Computed values

La4In4O11 (No. 1); perturbation theory (r²SCAN); electronic dielectric constant supplied to AMSET 5.5
Bi2SeS2 (R-3m); perturbation theory (r²SCAN); electronic dielectric constant supplied to AMSET 12.9
Sr3(BO3)As (No. 194); perturbation theory (r²SCAN); electronic dielectric constant supplied to AMSET 4.5
Pb2Bi2Te4S (No. 164); perturbation theory (r²SCAN); electronic dielectric constant supplied to AMSET 20.8
Ag2Ga2SeS3 (C2), temperature: 600, bands: hse06, carriers: holes, doping: 19; perturbation theory (r²SCAN); electronic dielectric constant supplied to AMSET 6.6
In2TeS2 (No. 109); perturbation theory (r²SCAN); electronic dielectric constant supplied to AMSET 5.5
Bi3ScSe6 (No. 11); perturbation theory (r²SCAN); electronic dielectric constant supplied to AMSET 13.6
CaMg2Bi2 (No. 164); perturbation theory (r²SCAN); electronic dielectric constant supplied to AMSET 10.8
CdBeSe2 (No. 122); perturbation theory (r²SCAN); electronic dielectric constant supplied to AMSET 6.1
ordered Mg0.5Cd0.5O (No. 33), temperature: 900, bands: hse06, carriers: electrons, doping: 19; perturbation theory (r²SCAN); electronic dielectric constant supplied to AMSET 3.8
Cu2BeSnSe4 (I-4); perturbation theory (r²SCAN); electronic dielectric constant supplied to AMSET 11.0
ScVO2(TeO3)2 (No. 14); perturbation theory (r²SCAN); electronic dielectric constant supplied to AMSET 3.9
Y3GaO6 (No. 36); perturbation theory (r²SCAN); electronic dielectric constant supplied to AMSET 3.8
Be2PN3 (No. 36); perturbation theory (r²SCAN); electronic dielectric constant supplied to AMSET 4.3
BaCuCl3 (No. 63), temperature: 900, bands: hse06, carriers: electrons, doping: 19; perturbation theory (r²SCAN); electronic dielectric constant supplied to AMSET 3.6
Sr4BiNTe (No. 129), temperature: 600, bands: hse06, carriers: holes, doping: 19; perturbation theory (r²SCAN); electronic dielectric constant supplied to AMSET 7.0
zircon-type LuVO4; perturbation theory (r²SCAN); electronic dielectric constant supplied to AMSET 4.1
BeGeAsP (No. 9); perturbation theory (r²SCAN); electronic dielectric constant supplied to AMSET 10.4
BeP2 (No. 15); perturbation theory (r²SCAN); electronic dielectric constant supplied to AMSET 9.1
ordered Mg0.4Hg0.2Zn0.4Se (No. 119); perturbation theory (r²SCAN); electronic dielectric constant supplied to AMSET 6.0
rocksalt KH; perturbation theory (r²SCAN); electronic dielectric constant supplied to AMSET 2.6
Ag2Al2TeS3 (C2); perturbation theory (r²SCAN); electronic dielectric constant supplied to AMSET 5.9
ordered Hg0.5Cd0.5Te (No. 115); perturbation theory (r²SCAN); electronic dielectric constant supplied to AMSET 10.7
MgAl2GeN4 (No. 121); perturbation theory (r²SCAN); electronic dielectric constant supplied to AMSET 4.5
Ag2CdGeTe4 (No. 7), temperature: 600, bands: hse06, carriers: holes, doping: 19; perturbation theory (r²SCAN); electronic dielectric constant supplied to AMSET 10.3
Bi2Se2S (No. 166); perturbation theory (r²SCAN); electronic dielectric constant supplied to AMSET 14.2
InSiSe3 (No. 162); perturbation theory (r²SCAN); electronic dielectric constant supplied to AMSET 7.7
WSeS (No. 164); perturbation theory (r²SCAN); electronic dielectric constant supplied to AMSET 11.2
LaSb3S6 (No. 11); perturbation theory (r²SCAN); electronic dielectric constant supplied to AMSET 8.8
BeSnP2 (No. 122); perturbation theory (r²SCAN); electronic dielectric constant supplied to AMSET 9.8
zircon-type ScVO4; perturbation theory (r²SCAN); electronic dielectric constant supplied to AMSET 4.7
ordered Mg0.5Cd0.5Se0.5S0.5 (No. 156); perturbation theory (r²SCAN); electronic dielectric constant supplied to AMSET 4.9